DFT results

Crystal & Space group & Case & Method & Remark & Result \\
\hline
Sc6CuTe2 & P-62m & - & HISS & - & density of states within about 0.4 eV of the Fermi energy 0.649 states/eV per atom \\
elpasolite-type K2LiFeF6 & - & - & GGA-PBEsol & - & largest local spin magnetic moment μ_spin 4.029 Bohr magnetons \\
Ag2AuVS4(100) surface & I-42m & t_film = 13.8 Å & GGA-PBEsol & - & EA 5.7 eV \\
beta-YF3-type ytterbium fluoride & - & Br-for-F substitution (2-fold site), sublattice concentration 1/24 & GGA-PBEsol & doubtful: a label or description may not fit the structure that was computed & mean distance between the dopant and its 2 nearest neighbours 2.600 Å \\
ordered GeSe0.5Te0.5 & P2_1/m & - & HSE & doubtful: it includes the strain energy of another functional's geometry & formation energy from the elements -0.1 eV/atom \\
Li2MoOF5 & Cm & neutral F self-interstitial, supercell size: 27 atoms & HSE & - & calculated ε(lowest unoccupied) − ε(highest occupied) 2.704 eV; total spin moment per cell 2 Bohr magnetons; largest local spin magnetic moment μ_spin 0.545 Bohr magnetons \\
CaRuCuSi2 & - & film with its surfaces parallel to the (100) planes, ca. 8 Å thick, outermost calcium exchanged for strontium & GGA-PBEsol & - & density of states within about 0.2 eV of the Fermi energy 0.607 states/eV per atom \\
Ru2Co3Al5 & P4/mmm & neutral antisite Ru on the Co sublattice (14-fold site), relative to the pure elements, supercell of 40 atoms & SevenNet-0 (machine-learned potential) & - & E_form 0.0 eV \\
BaSi2 & P4332 & (001) surface, 11.7 Å film & sX-LDA & doubtful: the k-mesh, or the interpolation on it, may be too coarse & work function 3.2 eV \\
V4Cr3 & Cm & (010) surface, 4.3 Å film & GGA-PBEsol & - & work function 3.9 eV \\
SrMg6Au4 & P-6m2 & neutral Au vacancy defect (9-fold site), supercell size: 33 atoms & HISS & - & density of states within about 0.4 eV of the Fermi energy 0.361 states/eV per atom \\
Hf2ZrC2N & Cm & - & GGA-PBEsol & - & formation energy from the elements -1.4 eV/atom \\
C15 HfCo2 & - & Pt-for-Co substitution, sublattice concentration 1/16 & r²SCAN & - & energy of substitution -1.0 eV \\
PtNi8 & I4/mmm & - & GGA-PBEsol & - & magnetic moment 0.6 μB per atom \\
PbVO3Cl & Pnma & (001) surface, 3.6 Å film & r²SCAN & - & γ_surf 0.3 J m⁻² \\
ordered Ge0.75Si0.25(100) surface & P2_1/m & 13.7 Å layer with hydrogen surface passivation & r²SCAN & - & ionisation energy 4.5 eV \\
CdHg2Zn2Se5 & Imm2 & (100) surface, 6.2 Å film & vdW-DF2 & doubtful: it includes the strain energy of another functional's geometry & γ_surf 0.4 J m⁻² \\
ordered Hf0.8Zr0.2C(110) surface & I4/m & t_film = 5.2 Å & HSE & - & calculated electronic band gap 0.0 eV \\
Au5In2Sb2(11-20) surface & P-3m1 & t_film = 8.2 Å & HISS & - & density of states within about 0.2 eV of the Fermi energy 0.337 states/eV per atom \\
TiPt2S5Se & P3m1 & In substituting for Pt (site 2 of 2), 25% In & r²SCAN+D3(BJ) & - & calculated ε(lowest unoccupied) − ε(highest occupied) 0.000 eV \\
Sr3GeO5 & I4/mcm & B substituting for Ge, 1 in 4 & r²SCAN & - & energy of substitution 0.1 eV \\
TiRu2Ni2Al3 & Amm2 & - & MACE-MPA-0 (machine-learned potential) & - & arithmetic mean of the Voigt and Reuss shear moduli 88.91 GPa; modulus of elasticity (Hill average) 230.2 GPa; VRH Poisson's ratio 0.295 \\
Pt7Ni5 & P2/m & neutral Pt vacancy defect (next to 2 Ni and 10 Pt), Pt-rich limit, 24-atom supercell & HSE & doubtful: it includes the strain energy of another functional's geometry & E_form 1.2 eV \\
Ca2Pd4AgSb3 & P-4m2 & - & r²SCAN & - & unit cell dimension a 4.499 Å; cell parameter along the c axis 10.81 Å \\
Cr2ZrS4(001) surface & C2/m & t_film = 10.8 Å & PET-OMat-S (machine-learned potential) & - & γ_surf 0.2 J m⁻² \\
Heusler YCu2In(110) surface & Fm-3m & t_film = 6.9 Å & HISS & doubtful: it includes the strain energy of another functional's geometry & γ_surf 1.3 J m⁻² \\
MgIrGe(001) surface & P4/nmm & t_film = 12.3 Å & MACE-MPA-0 (machine-learned potential) & - & γ_surf 0.8 J m⁻² \\
RbKAg2Te2 & P-3m1 & (11-20) surface, 9.5 Å film & HSE12s & doubtful: it includes the strain energy of another functional's geometry & γ_surf 0.3 J m⁻² \\
FePdSb4 & P21/c & (010) surface, 9.5 Å film & GGA-PBEsol & doubtful: the cells may differ in a second way, such as a distortion that only some of them made, so their differences needn't come from the stated change & density of states within about 0.2 eV of the Fermi energy 0.585 states/eV per atom \\
Y4Si3GeO14 & P2_1 & - & LDA & doubtful: it includes the strain energy of another functional's geometry & formation energy from the elements -3.5 eV/atom \\
Ti5Mn4Co(110) surface & P4/mmm & t_film = 4.2 Å & r²SCAN & doubtful & mean NN distance 2.548 Å; extent of the slab's atomic coordinates along the surface normal 2.584 Å; min. internuclear distance 2.410 Å \\
Rb2CoSe2 & Ibam & neutral Se vacancy, 30-atom cell, from the pure elements & r²SCAN & not the ground state & E_form 3.1 eV \\